Crystal	Case	Method	Remark	Result
the reaction Al(N(CH3)2)(CH3)* → Al(CH3)* + N(CH3)2* on Al-terminated D023-ZrAl3(110)	-	RPBE//rev-vdW-DF2	this method puts whole depositions too far uphill	surface reaction energy ΔE, each adsorbate in its own cell -0.18 eV
Si(100)-2×1 with the dangling bond of every dimer atom saturated by one Cl	etch step (*O)(*Si)(*SiCl)SiCl + Cl(g) → (*Si)(*SiCl)SiCl2 + *O• (Cl• breaking the Si-O back bond, from the Si side; O inserted in one of its back bonds), cell area 1.18 nm²	RPBE//r2SCAN+rVV10	not checked against measurements; other bonds change too; without the halogen atom's spin-orbit coupling	product energy relative to the separated reactants -0.61 eV
α-cristobalite SiO2(101) with 4.9 single silanols per nm²	reaction O-W(NtBu)2(NMe2)* + NH2 → O-W(NtBu)2(NMeCH2)* + NH3 (hydrogen abstraction by a radical; following O-H* + W(NtBu)2(NMe2)2 → O-W(NtBu)2(NMe2)* + HNMe2; the grafted W is bonded to one O of the surface), 1.63 nm² cell	r2SCAN+rVV10	not checked against measurements	energy of the separated products relative to the separated reactants -0.81 eV; energy change on going from infinitely separated reactants to surface-bound products, before any desorb -1.01 eV; ΔE_des (gaseous product) 0.20 eV
elementary step CH3CH2OH* → CH3CHOH* + H* on the Ru(0001) surface precovered by 1.9 chd nm⁻²	1.59 nm² cell, chd: 1,3-cyclohexadiene	r2SCAN+rVV10//rev-vdW-DF2	not checked against measurements	surface reaction energy ΔE, each adsorbate in its own cell -0.30 eV
elementary step CH3OH* → CH2OH* + H* on F-covered Ir(211) with 12.8 preadsorbed F atoms per nm²	supercell area of 1.09 nm²	rev-vdW-DF2	not checked against measurements	surface reaction energy ΔE, each adsorbate in its own cell 0.20 eV
the reaction SiCl2I* → SiClI* + Cl* on Sc/Si-terminated ScSi(010) (axes c < a < b)	-	rev-vdW-DF2	not checked against measurements	surface reaction energy ΔE, each adsorbate in its own cell -0.87 eV
amorphous Zr2Al2O7	reaction Zr-O + NH3 → Zr-NH2 + H-O of one molecule with one Zr-O bond, at one 2.02 Å bond picked as typical, with the attacked Zr bonded to 7 O, and the leaving O to 1 Al and 2 Zr at angles of 106° and 121° to the bond	r2SCAN on r2SCAN+rVV10 geometries	the same calculation in r2SCAN+rVV10 missed its lab check on reaction energies; a learned potential made the glass; other bonds change too; the search is unsure in glasses with a metal; the attacked bond doesn't fully break; includes a lasting rearrangement of the glass	energy of the product minus that of the free molecule plus the empty glass 2.39 eV
elementary step Al(C2H5)F2* + * → AlF2* + C2H5* on Al-terminated NiAl(100)	-	r2SCAN+rVV10//rev-vdW-DF2	this method puts whole depositions too far uphill	surface reaction energy ΔE, each adsorbate in its own cell 0.18 eV
dissociation of SiClI* into SiCl* and I* on the Si-terminated HfSi(210) surface (lattice parameters b < c < a)	-	optB88-vdW//rev-vdW-DF2	not checked against measurements	surface reaction energy ΔE, each adsorbate in its own cell -0.19 eV
hydroxylated monoclinic ZrO2 (-111) with a bridging OH density of 4.5 nm⁻²	reaction O-H* + O-Zr(NEt2)3* → (O)2Zr(NEt2)2* + HNEt2 (later ligand exchange; following O-H* + Zr(NEt2)4 → O-Zr(NEt2)3* + HNEt2; the grafted Zr is bonded to two O of the surface), cell area 1.33 nm²	RPBE//r2SCAN+rVV10	not checked against measurements; other bonds change too	energy of reaction including desorption of the gaseous product -0.51 eV; ΔE_des (gaseous product) -0.63 eV
otherwise H-passivated InN(0001) slab with the 2×2 N-adatom structure	reaction CH3* + H* → CH4(g) (recombinative desorption) at an adatom and the nearest rest atom (N-CH3 and In-H), 1.30 nm² supercell	r2SCAN+rVV10	not checked against measurements; a structure isn't fully relaxed	energy change of reaction, final state = separated products 1.51 eV; energy required to desorb the gaseous product 0.27 eV
O2* → 2 O* on O-precovered Rh(111) (9.9 O/nm²)	supercell area of 1.01 nm²	RPBE//rev-vdW-DF2	not checked against measurements; the layer rearranges into a higher form than its reference, and a lower one may exist; the search may have missed a lower arrangement of the layer	surface reaction energy ΔE, each adsorbate in its own cell -1.15 eV
the reaction CH3OH* → CH3* + OH* on Mo(110) precovered with 3.6 PF3 per nm²	1.12 nm² cell	rev-vdW-DF2	not checked against measurements	surface reaction energy ΔE, each adsorbate in its own cell -1.85 eV
CH3CH(CH2)CH3(ads) → CH3C(CH2)CH3(ads) + H(ads) on Al3Ta(110) (Al termination, Al precoverage 17.2 nm⁻²)	supercell area of 1.4 nm²	r2SCAN+rVV10//rev-vdW-DF2	not checked against measurements; the surface itself rearranges	surface reaction energy ΔE, each adsorbate in its own cell 0.16 eV
the reaction CH2N* → HCN* + H* on Al-terminated θ-CuAl2(001) precovered with 8.2 N per nm²	1.46 nm² cell	r2SCAN+rVV10//rev-vdW-DF2	not checked against measurements; the surface itself rearranges; the layer rearranges into a higher form than its reference, and a lower one may exist; the layer rearranges into a lower form than its reference; the layer has a lower arrangement that the search missed; the search may have missed a lower arrangement of the layer; may include a further rebuilding of the surface	surface reaction energy ΔE, each adsorbate in its own cell 0.56 eV
Pt(111) surface, no adsorbates or surface termination groups	reaction CoCp(CO)2 → Co(C5H5)(CO)* + CO* (dissociative adsorption), 1.07 nm² supercell	rev-vdW-DF2//r2SCAN+rVV10	not checked against measurements; a structure isn't fully relaxed; its electronic state is in doubt	reaction energy from separated reactants to product -2.86 eV